Simulation summary

When orthorhombic NiCuAl3 (Imm2) is calculated with rSCAN, the theoretical VBM–CBM gap is 0.0 eV.

When orthorhombic CoC4N2H4Cl2 (Cmmm) is calculated with HSE06, the theoretical VBM–CBM gap is 2.0 eV.

When trigonal MgHg7S4Se4 (P3m1) (biaxial ε_∥ = -1.2%, (11-20) plane) is calculated with vdW-DF-cx, the theoretical VBM–CBM gap is 0.0 eV.

When Ni7Zn3 (C2/m) (on the lattice of Ni7Cu3) is calculated with PBEsol, the theoretical VBM–CBM gap is 0.0 eV.

When orthorhombic CdZn2SSe2 (Imm2) is calculated with PBE0, the theoretical VBM–CBM gap is 2.9 eV.

We ran PBEsol+D3(BJ) on hexagonal UPd2Al3 (P6/mmm) (remark: not the ground state) and found that its theoretical VBM–CBM gap is 0.0 eV. Experimentally, it has a band gap of 0 eV (a metal, no gap).

When monoclinic In5GaAl2Sb8 (Cm) (biaxial ε_∥ = +1%, (001) plane) is calculated with PBEsol, the theoretical VBM–CBM gap is 0.0 eV.

When rhombohedral InScZnO4 (R3m) (+2% (0001) biaxial strain, out-of-plane dimension fixed) is calculated with WC, the theoretical VBM–CBM gap is 1.6 eV.

When tetragonal Rh2Co3 (I4/mmm) (at 4 GPa) is calculated with PBEsol+DMFT, the theoretical VBM–CBM gap is 0.0 eV.

When trigonal Hf2TaS5Te (P3m1) is calculated with optB86b-vdW, the theoretical VBM–CBM gap is 0.0 eV.

We ran B1WC on trigonal Li3CeSb2 (P-3m1) (under +1.2% shear between [11-20] and [1-100]) and found that its theoretical VBM–CBM gap is 0.5 eV.

When rhombohedral LuYAsSb (R3m) (in the LaYAsSb lattice) is calculated with optB88-vdW, the theoretical VBM–CBM gap is 0.0 eV.

When tetragonal CaLaCo4Ge4 (P4/mmm) is calculated with HSE03, the theoretical VBM–CBM gap is 0.0 eV.

When tetragonal HfZrAg (P4/nmm) is calculated with PBEsol, the theoretical VBM–CBM gap is 0.0 eV.

We ran HSE06+D3(BJ) on trigonal TaRe3S5Te3 (P3m1) and found that its theoretical VBM–CBM gap is 0.0 eV.

When tetragonal CsK2MnSe4 (I-42m) (UUD spin structure) is calculated with PBEsol, the theoretical VBM–CBM gap is 0.8 eV.

When tetragonal NpSn3 (P4/mmm) (biaxial ε_∥ = +1.5%, (100) plane) is calculated with HSE06, the theoretical VBM–CBM gap is 0.0 eV. Experimentally, unstrained NpSn3 (Pm-3m) has a band gap of 0 eV (a metal, no gap).

When cubic NiZn7 (Fm-3m) (biaxial ε_∥ = -1.2%, (111) plane) is calculated with r²SCAN-L, the theoretical VBM–CBM gap is 0.0 eV.

We ran r²SCAN on orthorhombic Mn4GaAl3 (Pmmm) (FM) and found that its theoretical VBM–CBM gap is 0.0 eV.

When MnPt3Ni4 (P4/mmm) (-0.5% biaxial strain in the (001) plane) is calculated with HSE12s (remark: not the ground state), the theoretical VBM–CBM gap is 0.0 eV.

When Cs2AgGeBr5Cl (I4mm) (on the lattice of Cs2AgPbBr5Cl) is calculated with HSE06, the theoretical VBM–CBM gap is 0.0 eV.

When orthorhombic Sr4In2Zn6Sn3Ge5 (Fmm2) (in the Sr4In2Au6Sn3Ge5 lattice) is calculated with HSE06, the theoretical VBM–CBM gap is 0.0 eV.

When tetragonal WFe2AuN (P4/mmm) is calculated with HSE06 (remark: not the ground state), the theoretical VBM–CBM gap is 0.0 eV.

We ran r²SCAN on tetragonal Pt4CoAl5 (P4/mmm) (under +4.5% shear between [001] and [100]) and found that its theoretical VBM–CBM gap is 0.0 eV.

When tetragonal Ni5Co2Sn (I4/mmm) (at 5 GPa) is calculated with HSE06, the theoretical VBM–CBM gap is 0.0 eV.

When rhombohedral Cr2CdC (R3m) is calculated with HISS (remark: doubtful: the cell isn't fully relaxed), the theoretical VBM–CBM gap is 0.0 eV.

When hexagonal VNbC2 (P-6m2) (at 5 GPa) is calculated with revTPSS, the theoretical VBM–CBM gap is 0.0 eV.

When orthorhombic Nb3Mo5 (Imm2) is calculated with MS1, the theoretical VBM–CBM gap is 0.0 eV.

We ran M06-SX on Mo2O2ICl7 (P1) (at 0.5 GPa) and found that its theoretical VBM–CBM gap is 1.5 eV.

When trigonal TiW3C2N2 (P3m1) (in the CrW3C2N2 lattice) is calculated with HSE06, the theoretical VBM–CBM gap is 0.0 eV.

We ran HSE06 on trigonal In5Ga2AlN8 (P3m1) (under +2.25% shear between [1-100] and [11-20]) and found that its theoretical VBM–CBM gap is 1.2 eV.

When orthorhombic Cr2C (dichromium carbide) (Pnnm) is calculated with revTPSS, the theoretical VBM–CBM gap is 0.0 eV.